C2/c Al$_{2}$Ge$_{2}$O$_{7}$(100) covered by P$\bar{3}$m1 AgScSe$_{2}$(10$\bar{1}$2)
functional: r²SCAN+rVV10
work of separation: 0.777 J/m^2
minimum interfacial distance: 1.87 Å
interface dipole potential step ΔV: -0.759 eV

R$\bar{3}$m bismuth selenide (0001)/I4/mmm Ba$_{2}$ZnN$_{2}$(001) heterointerface
functional: r²SCAN+rVV10 with HSE06 band edges
hole barrier from Bi$_{2}$Se$_{3}$ into Ba$_{2}$ZnN$_{2}$: -1.03 eV
electron barrier from Ba$_{2}$ZnN$_{2}$ into Bi$_{2}$Se$_{3}$: -2.00 eV

I-43d Bi4Ge3O12(110) on Fm-3m Rb2S(110)
functional: r²SCAN+rVV10
work of separation: 1.09 J/m^2
minimum interfacial distance: 2.21 Å
interface dipole potential step ΔV: 1.75 eV

Mn$_{3}$FeCo$_{4}$(102) surface [P4/mmm]
functional: r2SCAN
surface energy γ: 2.5 J/m^2

β-(In$_{x}$Ga$_{1-x}$)$_{2}$O$_{3}$ (x = 0.25)/β-Al$_{0.25}$In$_{0.25}$Ga$_{1.5}$O$_{3}$ heterojunction on β-Al$_{0.25}$In$_{0.25}$Ga$_{1.5}$O$_{3}$(001)
functional: a dielectric-dependent hybrid + SOC
remark: this method failed a lab check: barrier for holes
hole barrier from β-In$_{0.5}$Ga$_{1.5}$O$_{3}$ into β-Al$_{0.25}$In$_{0.25}$Ga$_{1.5}$O$_{3}$: 0.0574 eV

Cmcm LaRh(111)/Aea2 Si$_{2}$CN$_{4}$(100) contact
functional: r²SCAN+rVV10 with HSE06 band edges
remark: this method failed a lab check: a barrier's change between two metals on one substrate
n-type SBH: 2.52 eV
p-type SBH: 3.25 eV

F$\bar{4}$3m gallium arsenide (110)/F$\bar{4}$3m cadmium telluride (110) heterointerface
functional: r²SCAN+rVV10 with HSE06 band edges
hole barrier from GaAs into CdTe: 0.450 eV
electron barrier from CdTe into GaAs: 0.464 eV
experiment: the interface of GaAs with CdTe: valence band offset = 0.21 eV (GaAs's edge is the higher, (110) face, crystalline CdTe on cleaved GaAs(110), photoemission), conduction band offset = 0.13 eV (in size, (110) face, crystalline CdTe on cleaved GaAs(110), photoemission)

Fm$\bar{3}$m rubidium chloride (110)/I$\bar{4}$2d copper gallium diselenide (110) heterointerface
functional: r²SCAN+rVV10 with HSE06 band edges
hole barrier from RbCl into CuGaSe$_{2}$: -2.83 eV
electron barrier from CuGaSe$_{2}$ into RbCl: 2.10 eV